Relaxed structures from a DFT study of a Si vacancy near the interface of HfO2/SiO2 on Si(110)

They can include metastable forms and reference structures, such as a clean host or a free molecule. Learned potentials proposed many of the starting structures, and made any amorphous part.

A periodic cell (H4Hf34O130Si121, charge -1, net moment 1 μB), relaxed in r2SCAN:
289
Lattice="10.8885 0 0 0 11.549 0 -0.6497 0.8591 35.8661" pbc="T T T"
Si 2.406 5.848 0.187
Si 6.762 3.957 0.347
Si 8.024 5.996 0.268
Si 1.187 7.906 0.326
Si 6.712 7.971 0.271
Si 2.549 9.864 0.259
Si 7.912 10.031 0.347
Si 6.503 0.371 0.526
Si 8.107 2.047 0.525
Si 2.592 2.131 0.472
Si 1.233 0.224 0.57
Si 1.112 3.937 0.551
Si 3.929 5.959 2.1
Si 5.306 7.906 2.196
Si 3.888 9.8 2.233
Si 5.359 4.065 2.28
Si 9.34 5.974 2.263
Si 10.729 7.911 2.288
Si 9.334 9.848 2.275
Si 5.185 0.206 2.4
Si 9.437 2.099 2.427
Si 3.932 2.179 2.383
Si 10.768 0.17 2.464
Si 10.701 4.053 2.463
Si 2.595 5.983 4.142
Si 6.643 0.185 4.242
Si 6.661 4.07 4.242
Si 8.01 5.993 4.201
Si 1.192 7.89 4.22
Si 6.617 7.89 4.176
Si 2.568 9.796 4.212
Si 7.998 9.805 4.219
Si 1.243 0.187 4.329
Si 7.991 2.118 4.272
Si 2.544 2.159 4.282
Si 1.206 4.089 4.336
Si 5.28 0.201 6.145
Si 3.911 5.975 6.135
Si 9.356 5.989 6.131
Si 5.281 7.89 6.118
Si 3.936 9.812 6.143
Si 10.728 0.194 6.202
Si 3.933 2.139 6.175
Si 9.37 2.131 6.197
Si 5.29 4.062 6.162
Si 10.743 7.891 6.162
Si 9.361 9.811 6.155
Si 10.722 4.072 6.259
Si 7.988 5.99 8.033
Si 1.228 0.195 8.089
Si 6.634 0.214 8.056
Si 2.571 2.139 8.096
Si 8.009 2.133 8.125
Si 6.638 4.054 8.1
Si 2.578 5.955 8.124
Si 1.229 7.902 8.08
Si 6.601 7.897 8.059
Si 2.582 9.821 8.082
Si 7.979 9.818 8.076
Si 1.198 4.044 8.203
Si 9.435 5.992 9.869
Si 5.212 11.776 9.918
Si 9.41 2.072 10.035
Si -0.139 7.94 9.986
Si 5.224 7.885 9.989
Si 9.366 9.858 9.977
Si -0.108 11.732 9.993
Si 3.856 2.161 10.066
Si 5.335 4.015 10.077
Si 3.898 5.919 10.12
Si 3.887 9.855 10.062
Si -0.17 4.035 10.158
Si 8.154 5.966 11.781
Si 6.745 7.854 11.769
Si 6.571 11.767 11.781
Si 2.28 2.197 11.879
Si 6.956 3.962 11.863
Si 1.286 8.007 11.875
Si 7.968 9.858 11.884
Si 8.147 1.911 12.016
Si 2.482 10.018 11.992
Si 2.466 5.969 12.077
Si 0.9 11.818 12.087
Si 0.741 4.221 12.406
Si 9.84 5.903 13.376
Si 5.44 4.156 13.54
Si 5.104 0.478 13.582
Si 3.835 2.452 13.573
Si 5.393 8.01 13.629
Si -0.139 8.075 13.697
Si 4.102 9.936 13.741
Si 4.076 6.044 13.811
Si 9.331 10.083 13.826
Si 9.163 1.065 14.079
Si 0.14 2.591 14.413
H 9.228 5.357 14.619
H 5.894 0.799 14.779
O 6.371 8.239 14.934
O 1.252 1.497 14.999
O 3.387 2.911 15.133
O 5.732 4.038 15.212
O 0.672 7.957 15.172
O 8.67 9.471 15.254
O 8.147 1.243 15.42
O 3.612 5.57 15.365
O 3.877 9.615 15.372
O 0.68 10.492 15.634
O 0.042 3.728 15.651
Si 4.221 4.116 15.874
Si 7.207 9.202 15.904
Si 1.342 11.902 16.105
O 6.622 10.699 16.171
Si 0.798 9.032 16.353
O 2.847 11.605 16.631
Si 7.467 0.454 16.665
Si 3.401 10.083 16.821
Si -0.211 4.267 17.136
O 2.193 9.044 17.183
O 9.403 5.268 17.316
O 7.162 8.454 17.327
O 0.474 0.741 17.401
O 4.146 3.926 17.467
O -0.315 8.789 17.513
O 6.437 1.351 17.568
O 8.642 11.528 17.689
O 1.052 5.054 17.807
O 10.335 3.013 18.101
O 4.413 10.028 18.094
Si 0.421 1.833 18.554
Si 8.657 5.757 18.646
O 7.061 5.888 18.61
O 9.039 7.348 18.992
Si 10.455 8.192 18.998
Si 6.472 1.772 19.134
O 1.887 2.297 19.082
Hf 6.841 7.926 19.145
O 7.27 3.144 19.325
Hf 3.617 3.72 19.344
Si 1.251 5.62 19.344
O 0.703 7.151 19.435
Hf 9.098 11.137 19.532
O 4.761 7.952 19.631
Si 4.186 9.527 19.633
O 2.826 5.594 19.66
O 4.974 2.04 19.794
O -0.183 1.05 19.864
O 7.688 9.601 19.892
O 7.238 0.61 20.025
O 10.339 9.45 20.026
O 8.953 5.022 20.062
O 2.701 9.829 20.158
O 0.531 4.636 20.393
O 4.992 4.799 20.491
Hf 6.981 4.551 20.683
O 5.195 10.152 20.738
O 6.689 6.724 20.989
Hf 1.635 1.445 21.138
O 2.989 2.97 21.173
Hf 4.504 6.664 21.399
Hf 6.893 10.724 21.615
O 8.999 11.254 21.58
Hf 10.093 4.772 21.89
O 3.199 12.023 21.859
Hf 4.6 2.11 21.986
O 6.389 3.072 22.048
O 9.566 7.332 22.049
O 3.078 7.957 22.007
O 0.737 11.179 22.039
Hf 9.984 9.381 22.224
Hf 2.486 9.987 22.164
O 8.05 5.014 22.516
O 9.476 2.92 22.643
O 7.829 9.146 22.582
O 5.685 12.013 22.632
O 3.433 5.58 22.786
Hf 7.731 7.092 22.8
O 1.026 2.161 22.864
O 0.561 5.524 23.016
O 0.933 8.743 22.952
O 5.61 7.418 23.085
Hf 10.137 0.88 23.222
Hf 1.807 6.964 23.462
O 3.762 2.898 23.745
Hf 7.615 2.949 23.712
O 3.806 10.009 23.773
O 8.266 1.025 23.913
O 9.782 10.475 23.886
O 5.997 4.716 24.436
Hf 4.03 4.829 24.527
Hf 4.905 8.495 24.627
O 6.328 10.131 24.597
Hf 5.002 11.687 24.574
O 8.362 6.748 24.748
O 6.058 1.9 24.775
Hf 1.921 2.29 24.76
O 3.36 7.125 24.837
O 0.197 1.127 25.017
O 3.158 0.764 25.267
O 2.092 4.278 25.284
O 0.705 6.807 25.374
Hf 8.311 10.532 25.411
O 7.98 3.538 25.628
Hf 7.175 5.456 26.008
O 5.888 7.092 26.003
O 9.78 9.239 26.027
Hf 9.822 7.352 26.125
O 8.877 12.023 26.504
O 4.538 9.245 26.607
O 5.327 11.808 26.634
Hf 6.474 2.35 26.716
O 3.909 5.416 26.653
Hf 1.765 5.671 26.814
O 1.615 2.037 26.893
O 7.395 9.772 27.048
Hf -0.09 12.057 27.05
O 4.419 2.56 27.175
O 8.601 6.146 27.33
Hf 3.282 0.788 27.412
O 6.246 4.283 27.384
O 1.756 10.834 27.384
Hf 4.481 7.338 27.464
O 0.159 4.654 27.573
O 2.47 7.549 27.614
Hf 5.774 10.196 27.923
O -0.098 7.401 27.989
Hf 1.133 9.038 28.266
Hf 4.42 4.171 28.412
O -0.415 1.745 28.488
O 6.815 1.708 28.527
O 2.479 4.541 28.479
O -0.495 10.44 28.477
Hf 1.052 3.033 28.712
O 5.387 8.497 28.946
Hf 9.787 5.668 28.978
O 4.92 6.052 29.028
O 4.327 11.431 29.011
O 2.648 1.814 29.264
O 8.016 11.306 29.586
O 8.267 4.619 29.727
Si 9.471 10.624 29.807
Si 7.311 1.175 29.954
O 0.208 4.338 30.135
O 1.727 8.962 30.084
O 4.691 3.284 30.308
O 9.107 9.16 30.282
Hf 4.117 1.129 30.595
O 8.358 2.185 30.631
O 9.759 6.753 30.636
Hf 5.36 7.2 30.645
O 6.046 0.908 30.916
O -0.53 11.45 30.869
Si 8.18 3.738 31.073
O 7.224 7.479 31.086
Si 8.779 7.891 31.203
O 3.988 8.387 31.363
Si 2.394 8.468 31.495
O 0.416 2.289 31.606
Si 0.06 3.88 31.704
Si 5.191 4.029 31.713
O 4.815 5.575 31.709
O 6.791 3.894 31.874
O 1.802 7.013 31.895
Si -0.244 0.877 32.112
O 9.398 4.079 32.111
O 3.288 11.75 32.109
O 1.114 4.633 32.666
O 9.036 8.362 32.729
O 1.998 9.483 32.677
O 4.426 3.078 32.806
O 9.275 1.115 32.929
Si 2.273 11.009 33.134
O 0.848 11.757 33.077
Si 1.291 6.178 33.175
O -0.185 6.61 33.641
Si 9.593 7.685 34.07
Si 4.359 3.044 34.444
Si 8.97 1.151 34.511
O 2.273 6.402 34.465
O 2.741 10.949 34.694
O 8.41 6.905 34.847
O 8.152 2.493 34.924
O 2.814 3.054 34.92
O 5.121 4.398 34.935
H 5.16 8.808 34.944
O 8.191 11.327 34.902
O 5.048 1.677 34.99
O -0.61 8.828 34.986
O -0.489 1.254 35.218
H -0.489 4.629 35.281

A periodic cell (H4Hf34O130Si121, charge -1, net moment 1 μB), relaxed in r2SCAN:
289
Lattice="10.8885 0 0 0 11.549 0 -0.6497 0.8591 35.8661" pbc="T T T"
Si 2.392 5.829 0.17
Si 6.694 7.942 0.249
Si 2.537 9.84 0.249
Si 6.747 3.932 0.334
Si 8.01 5.97 0.255
Si 1.172 7.885 0.32
Si 7.891 10.003 0.323
Si 2.574 2.105 0.447
Si 6.482 0.342 0.506
Si 8.086 2.017 0.507
Si 1.095 3.912 0.513
Si 1.217 0.197 0.561
Si 3.911 5.93 2.079
Si 5.289 7.875 2.175
Si 3.87 9.768 2.223
Si 5.34 4.035 2.264
Si 9.32 5.944 2.257
Si 10.709 7.882 2.279
Si 9.314 9.819 2.256
Si 5.164 0.173 2.382
Si 3.913 2.147 2.36
Si 9.418 2.064 2.406
Si 10.681 4.02 2.423
Si 10.751 0.138 2.455
Si 2.574 5.948 4.112
Si 6.618 0.149 4.225
Si 7.966 2.08 4.247
Si 6.638 4.033 4.225
Si 7.987 5.958 4.198
Si 1.171 7.854 4.207
Si 6.597 7.856 4.154
Si 2.549 9.758 4.2
Si 7.975 9.771 4.198
Si 1.227 0.15 4.319
Si 2.526 2.122 4.259
Si 1.186 4.051 4.29
Si 5.257 0.159 6.133
Si 5.268 4.02 6.144
Si 3.894 5.937 6.097
Si 9.336 5.949 6.132
Si 5.262 7.852 6.095
Si 10.72 7.853 6.148
Si 3.911 9.773 6.133
Si 9.338 9.771 6.135
Si 10.701 0.154 6.184
Si 3.907 2.095 6.158
Si 9.341 2.087 6.17
Si 10.694 4.026 6.198
Si 7.975 5.942 8.047
Si 6.594 7.848 8.028
Si 6.611 11.716 8.046
Si 2.531 2.09 8.074
Si 7.99 2.086 8.106
Si 1.166 4.004 8.122
Si 6.623 4.009 8.075
Si 2.546 5.908 8.064
Si 1.203 7.857 8.066
Si 2.554 9.78 8.075
Si 7.96 9.774 8.057
Si 1.185 11.694 8.085
Si 9.393 5.947 9.922
Si 5.19 7.816 9.926
Si 5.227 11.729 9.944
Si 3.872 2.109 10.006
Si 9.354 2.069 10.042
Si 5.316 3.978 10.039
Si 3.877 5.865 10.033
Si -0.167 7.877 9.975
Si 3.89 9.785 10.033
Si 9.317 9.774 9.987
Si 10.681 11.691 9.969
Si 10.695 4.009 10.057
Si 6.907 3.89 11.835
Si 8.059 5.916 11.816
Si 6.618 7.762 11.756
Si 7.83 9.754 11.829
Si 1.192 11.712 11.812
Si 6.648 11.796 11.782
Si 2.377 2.152 11.865
Si 1.205 7.85 11.896
Si 2.497 5.901 11.994
Si 2.514 9.809 11.994
Si 8.237 1.954 12.106
Si 1.005 4.022 12.107
Si 5.398 4.063 13.539
Si 5.168 0.414 13.568
Si 3.848 2.317 13.61
Si -0.228 7.903 13.73
Si 5.319 7.942 13.671
Si 9.192 9.768 13.723
Si 4.039 5.943 13.798
Si 9.3 5.903 13.798
Si 4.102 9.902 13.758
O 9.649 11.339 13.783
Si 10.491 3.811 14.149
Si 9.599 1.349 14.442
H 5.977 0.728 14.751
H 8.305 6.095 14.897
O 6.291 8.225 14.97
O 3.301 2.745 15.145
O 0.628 8.132 15.15
O 5.645 3.929 15.218
O 8.63 9.339 15.226
O 3.502 5.432 15.311
O 0.118 1.062 15.385
O 3.84 9.708 15.386
O 8.31 1.314 15.502
O 0.383 4.291 15.577
Si 4.119 3.994 15.855
Si 7.164 9.186 15.916
O 6.686 10.729 16.113
Si 0.768 11.487 16.335
Si 0.652 9.131 16.413
O 2.417 11.556 16.465
Si 7.525 0.473 16.655
Si 3.217 10.159 16.784
Si 0.055 4.398 17.134
O 2.107 9.022 17.161
O 7.132 8.478 17.352
O 6.488 1.373 17.547
O 4.074 3.879 17.455
O 9.622 5.308 17.456
O 10.499 8.647 17.56
O 8.64 11.463 17.685
O -0.253 2.929 17.753
O 0.34 11.878 17.904
O 1.281 5.076 17.963
O 4.257 10.193 18.033
Si 0.478 1.796 18.606
O 7.158 5.904 18.618
Si 8.748 5.764 18.715
Si 6.526 1.814 19.112
O 1.971 2.193 19.092
O 9.068 7.352 19.14
Si 10.48 8.191 19.093
Hf 6.911 7.969 19.19
O 7.3 3.2 19.292
Hf 3.655 3.728 19.36
Si 1.342 5.664 19.496
Hf 9.252 11.225 19.506
O 0.732 7.165 19.566
O 4.807 8.065 19.604
Si 4.205 9.638 19.573
O 5.021 2.07 19.783
O 2.915 5.684 19.845
O 7.792 9.654 19.866
O 7.348 0.689 19.997
O -0.259 1.367 20.018
O 10.428 9.505 20.048
O 9.019 4.991 20.115
O 2.741 9.882 20.189
O 0.605 4.604 20.452
O 5.045 4.796 20.452
O 5.272 10.319 20.576
Hf 7.019 4.572 20.694
O 6.683 6.734 20.987
Hf 1.653 1.505 21.183
O 3.033 3.004 21.179
Hf 4.464 6.672 21.332
Hf 6.952 10.789 21.534
O 9.051 11.287 21.565
Hf 10.12 4.736 21.935
O 3.219 12.065 21.915
Hf 4.636 2.119 21.999
O 6.422 3.092 22.049
O 3.078 7.984 22
O 0.759 11.242 22.043
O 9.561 7.406 22.068
Hf 9.981 9.42 22.233
Hf 2.493 10.023 22.176
O 8.083 5.051 22.532
O 7.802 9.197 22.556
O 5.727 12.018 22.63
O 9.48 2.931 22.702
O 3.451 5.608 22.776
Hf 7.725 7.132 22.803
O 1.034 2.239 22.893
O 0.56 5.576 23.026
O 0.944 8.791 22.968
O 5.612 7.441 23.077
Hf 10.147 0.909 23.234
Hf 1.82 7.008 23.464
O 3.788 2.923 23.745
Hf 7.616 2.96 23.739
O 3.833 10.021 23.765
O 8.274 1.035 23.928
O 9.782 10.5 23.895
O 6.013 4.727 24.438
Hf 4.044 4.859 24.518
Hf 4.929 8.503 24.621
O 6.338 10.134 24.646
Hf 5.026 11.688 24.57
O 6.067 1.913 24.783
Hf 1.949 2.307 24.772
O 8.355 6.792 24.754
O 3.367 7.144 24.838
O 0.226 1.132 25.02
O 3.184 0.775 25.271
O 2.108 4.298 25.279
O 0.71 6.831 25.382
Hf 8.32 10.55 25.428
O 7.989 3.553 25.646
Hf 7.182 5.474 26.011
O 5.892 7.104 26.008
O 9.804 9.266 26.039
Hf 9.827 7.377 26.127
O 8.89 12.045 26.512
O 4.542 9.26 26.615
O 5.342 11.825 26.641
Hf 6.479 2.362 26.728
O 3.916 5.434 26.652
Hf 1.772 5.684 26.81
O 1.633 2.052 26.897
O 7.419 9.788 27.078
Hf -0.076 12.068 27.052
O 4.428 2.572 27.184
O 8.61 6.159 27.329
Hf 3.298 0.797 27.414
O 6.251 4.301 27.387
O 1.767 10.848 27.385
Hf 4.482 7.357 27.465
O 0.167 4.668 27.572
O 2.471 7.561 27.613
Hf 5.78 10.206 27.924
O -0.1 7.417 27.996
Hf 1.137 9.051 28.261
Hf 4.425 4.191 28.41
O 6.831 1.72 28.536
O -0.4 1.756 28.492
O 2.484 4.559 28.48
O -0.485 10.453 28.482
Hf 1.064 3.045 28.711
Hf 9.794 5.679 28.974
O 4.92 6.069 29.032
O 5.384 8.512 28.954
O 4.34 11.446 29.018
O 2.656 1.826 29.273
O 8.034 11.322 29.608
O 8.271 4.635 29.73
Si 9.487 10.636 29.815
Si 7.323 1.189 29.964
O 0.21 4.343 30.135
O 1.738 8.974 30.077
O 4.702 3.298 30.301
O 9.125 9.172 30.294
Hf 4.125 1.143 30.6
O 8.367 2.203 30.64
O 9.766 6.759 30.638
Hf 5.359 7.213 30.647
O 6.054 0.926 30.924
O -0.5 11.453 30.874
Si 8.184 3.756 31.075
O 7.228 7.488 31.071
Si 8.782 7.896 31.198
O 3.991 8.399 31.377
Si 2.395 8.48 31.491
O 0.417 2.298 31.619
Si 0.061 3.888 31.702
Si 5.195 4.04 31.708
O 4.816 5.585 31.714
O 6.795 3.909 31.88
O 1.802 7.024 31.886
Si -0.233 0.881 32.117
O 9.402 4.095 32.115
O 3.296 11.755 32.115
O 1.121 4.64 32.66
O 9.019 8.353 32.733
O 1.985 9.494 32.669
O 4.424 3.071 32.788
O 9.274 1.1 32.921
Si 2.277 11.014 33.134
O 0.857 11.776 33.096
Si 1.294 6.185 33.163
O -0.181 6.614 33.638
Si 9.582 7.673 34.066
Si 4.345 3.024 34.423
Si 8.947 1.126 34.496
O 2.275 6.402 34.455
O 2.744 10.931 34.696
O 8.41 6.877 34.847
O 8.126 2.468 34.904
O 2.799 3.028 34.897
O 5.102 4.377 34.926
H 5.142 8.774 34.923
O 8.162 11.301 34.876
O 5.03 1.655 34.971
O -0.633 8.818 34.99
O -0.526 1.222 35.23
H -0.496 4.602 35.235

A periodic cell (H4Hf34O130Si121, charge -1, net moment 1 μB), relaxed in r2SCAN:
289
Lattice="10.8885 0 0 0 11.549 0 -0.6497 0.8591 35.8661" pbc="T T T"
Si 2.413 5.843 0.195
Si 8.034 5.99 0.32
Si 1.187 7.9 0.339
Si 6.728 7.97 0.311
Si 2.56 9.855 0.277
Si 6.773 3.952 0.394
Si 7.923 10.034 0.378
Si 2.604 2.125 0.502
Si 1.25 0.213 0.628
Si 6.511 0.373 0.553
Si 8.121 2.041 0.567
Si 1.121 3.929 0.568
Si 3.939 5.952 2.119
Si 5.318 7.901 2.232
Si 5.366 4.053 2.321
Si 9.352 5.969 2.313
Si 10.743 7.907 2.318
Si 3.895 9.793 2.264
Si 9.35 9.85 2.316
Si 5.196 0.196 2.433
Si 3.938 2.164 2.418
Si 10.794 0.162 2.548
Si 9.453 2.086 2.472
Si 10.715 4.044 2.484
Si 2.613 5.974 4.164
Si 6.631 7.887 4.214
Si 6.652 0.171 4.283
Si 2.558 2.141 4.323
Si 8.006 2.099 4.318
Si 6.674 4.052 4.281
Si 8.018 5.983 4.252
Si 1.206 7.881 4.253
Si 2.583 9.788 4.258
Si 8.017 9.801 4.264
Si 1.255 0.173 4.442
Si 1.223 4.075 4.352
Si 5.301 0.181 6.2
Si 3.947 2.112 6.214
Si 5.31 4.038 6.203
Si 3.941 5.965 6.152
Si 9.371 5.976 6.181
Si 5.304 7.889 6.16
Si 10.752 7.883 6.194
Si 3.942 9.806 6.197
Si 9.376 9.804 6.215
Si 9.381 2.105 6.252
Si 10.73 4.048 6.263
Si 10.749 0.177 6.357
Si 2.575 2.101 8.13
Si 6.674 4.027 8.131
Si 2.575 5.942 8.106
Si 8.01 5.973 8.093
Si 1.236 7.891 8.109
Si 6.641 7.891 8.093
Si 2.582 9.816 8.145
Si 6.653 11.734 8.124
Si 8.044 2.095 8.197
Si 1.217 4.021 8.179
Si 8.026 9.814 8.156
Si 1.215 11.726 8.325
Si 9.46 5.97 9.935
Si 3.921 2.127 10.043
Si -0.122 7.913 10.02
Si 5.23 7.857 9.982
Si 5.267 11.734 10.024
Si 9.437 2.071 10.133
Si -0.141 4.033 10.114
Si 5.321 4.022 10.057
Si 3.902 5.909 10.069
Si 3.91 9.812 10.1
Si 9.394 9.832 10.1
Si -0.093 11.716 10.365
Si 6.735 7.813 11.743
Si 6.892 3.988 11.829
Si 8.124 5.951 11.806
Si 2.45 2.209 11.891
Si 1.237 7.847 11.937
Si 6.658 11.745 11.89
Si 2.539 5.919 12.033
Si 7.985 9.779 11.981
Si 8.116 2.021 12.064
Si 2.569 9.78 12.089
Si 1.033 4.045 12.172
Si 1.358 11.766 12.414
Si 3.92 2.362 13.623
Si 5.453 4.103 13.575
Si 5.141 0.39 13.657
Si 5.486 7.915 13.656
Si 9.303 5.939 13.811
Si 4.099 5.984 13.812
Si -0.18 7.832 13.773
Si 4.203 9.802 13.79
Si 9.479 9.859 13.814
O 1.351 0.481 14.107
Si 9.25 1.6 14.147
Si 10.393 3.851 14.123
H 5.854 0.715 14.894
H 8.283 6.123 14.886
O 6.501 8.213 14.915
O 3.347 2.798 15.152
O 0.718 7.805 15.201
O 5.7 3.993 15.254
O 3.546 5.493 15.326
O 8.789 9.427 15.295
O 8.132 1.443 15.406
O 3.983 9.404 15.401
O 0.253 4.163 15.612
Si 1.323 11.687 15.686
Si 4.162 4.053 15.857
Si 7.308 9.196 15.898
O 0.467 10.326 15.88
O 6.763 10.716 16.12
Si 0.783 8.84 16.423
O 2.782 11.421 16.373
Si 7.529 0.528 16.601
O 0.675 1.228 16.686
Si 3.387 9.968 16.77
Si -0.079 4.432 17.149
O 2.216 8.91 17.18
O 7.195 8.461 17.327
O 9.485 5.357 17.377
O 6.451 1.356 17.52
O 4.101 3.937 17.452
O -0.281 8.473 17.576
O 8.732 11.62 17.606
O 1.148 5.183 17.923
O 10.49 3.081 17.983
O 4.377 10.054 18.056
Si 0.578 1.815 18.18
O 7.072 5.867 18.609
Si 8.665 5.745 18.687
O 1.982 2.238 18.916
Si 6.472 1.791 19.079
O 8.998 7.325 19.127
Hf 6.847 7.924 19.137
Si 10.441 8.112 19.117
O 7.269 3.158 19.298
Hf 3.606 3.718 19.318
O -0.012 0.856 19.406
Hf 9.109 11.146 19.45
Si 1.279 5.625 19.497
O 4.761 7.961 19.598
Si 4.179 9.533 19.592
O 4.969 2.054 19.739
O 0.654 7.109 19.714
O 2.86 5.64 19.807
O 7.686 9.624 19.839
O 7.244 0.625 19.956
O 10.331 9.461 20.005
O 8.973 4.973 20.08
O 2.688 9.799 20.118
O 0.571 4.523 20.433
O 4.993 4.753 20.49
Hf 6.976 4.539 20.689
O 5.19 10.182 20.678
Hf 1.599 1.41 20.982
O 6.66 6.704 20.976
O 2.937 2.94 21.099
Hf 4.45 6.635 21.34
Hf 6.886 10.764 21.545
O 9.018 11.317 21.501
O 3.161 12.017 21.739
Hf 4.563 2.103 21.925
Hf 10.086 4.705 21.895
O 0.699 11.184 21.946
O 6.374 3.05 22.032
O 3.056 7.956 21.987
O 9.533 7.397 22.052
Hf 2.461 9.984 22.114
Hf 9.964 9.412 22.189
O 8.049 5.02 22.514
O 7.784 9.193 22.529
O 9.445 2.891 22.634
O 5.642 12.016 22.594
O 1.005 2.124 22.759
O 3.398 5.58 22.764
Hf 7.705 7.115 22.776
O 0.915 8.769 22.928
O 0.518 5.544 23.001
O 5.583 7.416 23.062
Hf 10.122 0.878 23.182
Hf 1.775 6.981 23.438
O 3.741 2.891 23.681
Hf 7.576 2.929 23.709
O 3.776 10.021 23.726
O 8.232 1.002 23.878
O 9.758 10.488 23.852
O 5.972 4.697 24.418
Hf 4.006 4.824 24.493
Hf 4.969 11.687 24.539
Hf 4.872 8.495 24.585
O 6.286 10.132 24.591
Hf 1.887 2.287 24.686
O 8.323 6.764 24.731
O 6.04 1.889 24.771
O 3.321 7.124 24.818
O 0.176 1.138 24.974
O 3.122 0.777 25.221
O 2.068 4.268 25.235
O 0.668 6.816 25.359
Hf 8.275 10.555 25.381
O 7.954 3.534 25.616
Hf 7.146 5.458 25.986
O 5.855 7.09 25.975
O 9.732 9.255 25.998
Hf 9.786 7.368 26.109
O 8.861 12.042 26.47
O 3.886 5.407 26.621
O 4.493 9.238 26.572
O 5.261 11.809 26.607
Hf 6.451 2.351 26.712
Hf 1.746 5.666 26.769
O 1.585 2.049 26.853
O 7.36 9.825 27.038
Hf -0.114 12.068 27.024
O 4.403 2.564 27.172
O 8.573 6.148 27.31
Hf 3.245 0.801 27.377
O 6.227 4.283 27.378
Hf 4.443 7.337 27.43
O 1.729 10.838 27.351
O 0.136 4.678 27.55
O 2.428 7.538 27.59
Hf 5.715 10.202 27.885
O -0.157 7.442 27.985
Hf 1.109 9.045 28.255
Hf 4.396 4.178 28.404
O 2.456 4.549 28.447
O 6.819 1.66 28.501
O -0.439 1.757 28.462
O -0.502 10.465 28.48
Hf 1.028 3.045 28.678
O 5.338 8.502 28.913
Hf 9.764 5.684 28.962
O 4.893 6.06 29.004
O 4.284 11.437 28.987
O 2.62 1.829 29.238
O 8.031 11.296 29.637
O 8.252 4.617 29.706
Si 9.499 10.646 29.835
Si 7.303 1.163 29.948
O 0.193 4.346 30.113
O 1.724 8.97 30.068
O 4.661 3.292 30.312
O 9.201 9.178 30.345
Hf 4.091 1.135 30.568
O 8.336 2.187 30.628
O 9.73 6.742 30.639
Hf 5.346 7.22 30.614
O 6.018 0.913 30.889
O -0.5 11.49 30.883
O 7.212 7.543 31.028
Si 8.168 3.744 31.057
Si 8.775 7.899 31.21
O 3.981 8.4 31.355
Si 2.387 8.491 31.487
O 0.421 2.315 31.619
Si 0.052 3.902 31.687
Si 5.179 4.044 31.711
O 4.817 5.594 31.689
O 6.781 3.905 31.86
O 1.789 7.044 31.905
Si -0.23 0.906 32.135
O 9.388 4.09 32.092
O 3.286 11.78 32.114
O 1.108 4.657 32.647
O 1.994 9.516 32.662
O 4.432 3.115 32.834
O 8.984 8.318 32.76
O 9.297 1.138 32.969
Si 2.279 11.032 33.144
O 0.859 11.794 33.111
Si 1.287 6.193 33.178
O -0.187 6.61 33.658
Si 9.582 7.671 34.096
Si 8.98 1.151 34.549
Si 4.373 3.058 34.469
O 2.271 6.403 34.47
O 2.745 10.947 34.706
O 8.427 6.883 34.906
O 8.186 11.328 34.922
O 5.062 1.689 35.017
O 8.166 2.496 34.964
O 2.828 3.057 34.953
O 5.135 4.406 34.979
O -0.614 8.823 35.001
H 5.177 8.804 34.983
O -0.501 1.226 35.3
H -0.472 4.613 35.292
